Within HSE06 + SOC, conduction-band electrons in Ag2O2Pd [Immm] is found to have a Seebeck coefficient at 900 K (doping 1e+18 per cm³) of -554 μV/K, a Seebeck coefficient at 900 K (doping 1e+19 per cm³) of -379 μV/K, a Seebeck coefficient at 900 K (doping 1e+20 per cm³) of -198 μV/K and a Seebeck coefficient at 900 K (doping 1e+21 per cm³) of -93 μV/K.

Within r2SCAN + SOC, electrons in PbSnS3 [Pnma] (remark: The undoped crystal's own electrons and holes change the coefficient by 10 μV/K or more up to 10¹⁸ per cm³ at 900 K, and the second set's often at heavier doping and lower temperature too. Those values hang on the gap, and on giving electrons and holes the same relaxation time. r2SCAN usually makes a gap too narrow. HSE06 gives these bands a gap of 1.56 eV) is found to have a Seebeck coefficient at 900 K (doping 1e+18 per cm³) of -683 μV/K, a Seebeck coefficient at 900 K (doping 1e+19 per cm³) of -510 μV/K, a Seebeck coefficient at 900 K (doping 1e+20 per cm³) of -313 μV/K and a Seebeck coefficient at 900 K (doping 1e+21 per cm³) of -120 μV/K.

Within HSE06 + SOC, p-type carriers in Bi6O16P2Ti [C2] is found to have a Seebeck coefficient at 900 K (doping 1e+18 per cm³) of 831 μV/K, a Seebeck coefficient at 900 K (doping 1e+19 per cm³) of 632 μV/K, a Seebeck coefficient at 900 K (doping 1e+20 per cm³) of 434 μV/K and a Seebeck coefficient at 900 K (doping 1e+21 per cm³) of 236 μV/K.

Within HSE06 + SOC, conduction-band electrons in CdCu2S2SiTe2 [Fmm2] is found to have a Seebeck coefficient at 900 K (doping 1e+18 per cm³) of -516 μV/K, a Seebeck coefficient at 900 K (doping 1e+19 per cm³) of -324 μV/K and a Seebeck coefficient at 900 K (doping 1e+20 per cm³) of -156 μV/K.

P-type carriers in pyrochlore O7Pt2Y2 was studied in r2SCAN + SOC (remark: The holes are so heavy that they may hop rather than move in bands, which the calculation assumes), where its Seebeck coefficient at 900 K (doping 1e+18 per cm³) equals 856 μV/K, its Seebeck coefficient at 900 K (doping 1e+19 per cm³) equals 660 μV/K, its Seebeck coefficient at 900 K (doping 1e+20 per cm³) equals 462 μV/K and its Seebeck coefficient at 900 K (doping 1e+21 per cm³) equals 262 μV/K.

Within HSE06 + SOC, p-type carriers in O9Rb2Si4 [P6_3/m] is found to have a Seebeck coefficient at 900 K (doping 1e+18 per cm³) of 802 μV/K, a Seebeck coefficient at 900 K (doping 1e+19 per cm³) of 603 μV/K, a Seebeck coefficient at 900 K (doping 1e+20 per cm³) of 405 μV/K and a Seebeck coefficient at 900 K (doping 1e+21 per cm³) of 207 μV/K.

Electrons in Ba2SrB2S6 [C2/m] was studied in r2SCAN + SOC, where its Seebeck coefficient at 900 K (doping 1e+18 per cm³) equals -687 μV/K, its Seebeck coefficient at 900 K (doping 1e+19 per cm³) equals -489 μV/K, its Seebeck coefficient at 900 K (doping 1e+20 per cm³) equals -298 μV/K and its Seebeck coefficient at 900 K (doping 1e+21 per cm³) equals -132 μV/K.

Within HSE06 + SOC, conduction-band electrons in 2H-SZn is found to have a Seebeck coefficient at 900 K (doping 1e+20 per cm³) of -89 μV/K.

Within r2SCAN + SOC, conduction-band electrons in AlCNSi [P3m1] is found to have a Seebeck coefficient at 900 K (doping 1e+18 per cm³) of -718 μV/K, a Seebeck coefficient at 900 K (doping 1e+19 per cm³) of -520 μV/K, a Seebeck coefficient at 900 K (doping 1e+20 per cm³) of -324 μV/K and a Seebeck coefficient at 900 K (doping 1e+21 per cm³) of -145 μV/K.

Within r2SCAN + SOC, p-type carriers in Ge3O8Zn2 [C2/m] is found to have a Seebeck coefficient at 900 K (doping 1e+18 per cm³) of 768 μV/K, a Seebeck coefficient at 900 K (doping 1e+19 per cm³) of 569 μV/K, a Seebeck coefficient at 900 K (doping 1e+20 per cm³) of 371 μV/K and a Seebeck coefficient at 900 K (doping 1e+21 per cm³) of 176 μV/K.

Within HSE06 + SOC, conduction-band electrons in Ag2MgSe4Si [I-42m] is found to have a Seebeck coefficient at 900 K (doping 1e+18 per cm³) of -421 μV/K, a Seebeck coefficient at 900 K (doping 1e+19 per cm³) of -230 μV/K and a Seebeck coefficient at 900 K (doping 1e+20 per cm³) of -85 μV/K.

Holes in HgCd3Te4 [I-42m] was studied in HSE06 + SOC, where its Seebeck coefficient at 900 K (doping 1e+18 per cm³) equals 576 μV/K, its Seebeck coefficient at 900 K (doping 1e+19 per cm³) equals 408 μV/K, its Seebeck coefficient at 900 K (doping 1e+20 per cm³) equals 220 μV/K and its Seebeck coefficient at 900 K (doping 1e+21 per cm³) equals 84 μV/K.